[r²SCAN+D4] Br5LaNbSe2 (F222, No. 22): formation energy per atom = -1.46 eV/atom
[r²SCAN] H6MgY4 (I4/mmm, No. 139), species: Mg, start: crystal: mass fraction released as Mg in the first step = 6.3 %
[r²SCAN+rVV10] Th(PO4)I (Cmcm): formation energy per atom = -2.86 eV/atom
[GGA-PBE] VMoN2 (P-6m2): density = 7.71 g cm⁻³, cohesive energy per atom = 6.32 eV/atom, Fermi-level density of states = 0.49 per eV per atom